Computed values

- Ti2Ge3Si (C2221), dilute Cr solute: DFT (PBEsol) ΔH$_{sol}$(Cr on Ti site) -0.05 eV, solution energy of Cr on the Ti site at saturation 0.95 eV, Cr_Ti defect relaxation volume ΔV$_{rel}$ -6.3 Å^3